r²SCAN+rVV10 predicts that Pm-3m ThRh3(110) deposited on Fm-3m Co2FeAl(110) has a work of interfacial separation of 4.47 J/m², a shortest interfacial contact distance of 2.46 Å and a work function of ThRh3 minus that of Co2FeAl of -0.537 eV.
r²SCAN+rVV10 predicts that I4/mmm In(110) deposited on Pbam Ti9Se2(010) has a work of interfacial separation of 1.82 J/m², a shortest interfacial contact distance of 2.96 Å and a work function of In minus that of Ti9Se2 of 0.142 eV.
r²SCAN+rVV10 predicts that Pnma CaH2(100) deposited on R-3m SrNiF6(10-10) has a work of interfacial separation of 2.70 J/m², a shortest interfacial contact distance of 2.22 Å and an interface dipole Δ of -1.85 eV.
r²SCAN+rVV10 gives Fm-3m Pt(100) on P-3m1 La2O2Se(01-11) (remark: this method failed a lab check: work of separation) a work of interfacial separation of 1.79 J/m².
r²SCAN+rVV10 gives Im-3m Na(110) deposited on Cmcm CaAg(010), lattice match 2 a work of interfacial separation of 0.613 J/m², a shortest interfacial contact distance of 3.22 Å and a work function of Na minus that of CaAg of 0.132 eV.
r²SCAN+rVV10 gives C2/m Ni3Sn4(001) deposited on Fm-3m SnF3(100) (remark: this method failed a lab check: work of separation) a work of interfacial separation of 0.376 J/m².
r²SCAN+rVV10 predicts that Fm-3m NdSb(100) deposited on P42/mnm RuO2(110) has a work of interfacial separation of 2.13 J/m², a shortest interfacial contact distance of 2.27 Å and a work function of NdSb minus that of RuO2 of -1.49 eV.
r²SCAN+rVV10 predicts that Pm-3m NiAl(110) deposited on Cmcm ZrSi2(021) has a work of interfacial separation of 2.82 J/m², a shortest interfacial contact distance of 2.14 Å and a work function of NiAl minus that of ZrSi2 of -0.00127 eV.
r²SCAN+rVV10 predicts that R-3m Sb2Te3(0001) deposited on P-3m1 ZrS2(0001) has a work of interfacial separation of 0.258 J/m², a shortest interfacial contact distance of 3.53 Å and an interface dipole Δ of -0.619 eV.
r²SCAN+rVV10 predicts that P63/mcm Zr5Ge3(10-10) on Im-3m W(110) has a work of interfacial separation of 4.91 J/m², a shortest interfacial contact distance of 2.52 Å and a work function of Zr5Ge3 minus that of W of -0.592 eV.
r²SCAN+rVV10 predicts that Pnma GeS(001) deposited on Fm-3m ZrO2(110) has a work of interfacial separation of 1.12 J/m², a shortest interfacial contact distance of 1.86 Å and an interface dipole Δ of 0.944 eV.
r²SCAN+rVV10 predicts that I4/mcm W5Si3(110) deposited on Pmmn Cu3Al(100) has a work of interfacial separation of 3.71 J/m², a shortest interfacial contact distance of 2.39 Å and a work function of W5Si3 minus that of Cu3Al of -0.267 eV.
r²SCAN+rVV10 gives R-3 MnTiO3(0001) deposited on Fm-3m PbSe(111) a work of interfacial separation of 0.735 J/m², a shortest interfacial contact distance of 2.55 Å and an interface dipole Δ of -0.739 eV.
r²SCAN+rVV10 gives I4/mcm Ta2Ni(110) deposited on C2/m TaAs2(10-1), lattice match 4 a work of interfacial separation of 3.56 J/m², a shortest interfacial contact distance of 2.46 Å and a work function of Ta2Ni minus that of TaAs2 of -1.09 eV.
r²SCAN+rVV10 gives I41/amd ScVO4(100) deposited on P63/mmc MoTe2(0001) a work of interfacial separation of 0.349 J/m², a shortest interfacial contact distance of 3.13 Å and an interface dipole Δ of 0.178 eV.
r²SCAN+rVV10 predicts that I4/mmm Sr2ZnN2(001) deposited on Pm-3m Sr3BiN(100) has a work of interfacial separation of 0.824 J/m², a shortest interfacial contact distance of 2.48 Å and an interface dipole Δ of -0.596 eV.
r²SCAN+rVV10 gives P63mc InN(10-10) on Cmc21 Mg2PN3(100) a work of interfacial separation of 1.50 J/m², a shortest interfacial contact distance of 2.05 Å and an interface dipole Δ of 1.26 eV.
r²SCAN+rVV10 predicts that the CuZn(110)–Ta-terminated tungsten carbide-structured TaN(10−11) interface has a work of separation (WoS) of 3.42 J/m², an interfacial work of adhesion (bounded above by 2γ of the metal) of 3.23 J/m², a wetting angle of 0 degrees and an interfacial distance of 2.30 Å.
r²SCAN+rVV10 predicts that P63/mmc Ti2AlN(0001) on P-3m1 Er2O2Se(0001) (remark: this method failed a lab check: work of separation) has a work of interfacial separation of 2.36 J/m².
r²SCAN+rVV10 predicts that Pnma ZrGe(110) on I-42d CuBSe2(101) (remark: this method failed a lab check: work of separation) has a work of interfacial separation of 1.48 J/m².
r²SCAN+rVV10 gives Pm-3m ZrRh3(100) deposited on Fm-3m NdSb(100) a work of interfacial separation of 2.81 J/m², a shortest interfacial contact distance of 2.57 Å and a work function of ZrRh3 minus that of NdSb of 0.800 eV.
r²SCAN+rVV10 predicts that Pnma LaYO3(100) on P4/nmm PbBrF(001) has a work of interfacial separation of 0.563 J/m², a shortest interfacial contact distance of 2.21 Å and an interface dipole Δ of -1.53 eV.
r²SCAN+rVV10 gives P42/mnm IrO2(100) deposited on Immm V3B4(001) a work of interfacial separation of 5.28 J/m², a shortest interfacial contact distance of 1.77 Å and a work function of IrO2 minus that of V3B4 of 1.94 eV.
r²SCAN+rVV10 gives Fm-3m KI(100) deposited on R-3c Al2O3(01-12) a work of interfacial separation of 0.576 J/m², a shortest interfacial contact distance of 2.75 Å and an interface dipole Δ of -0.919 eV.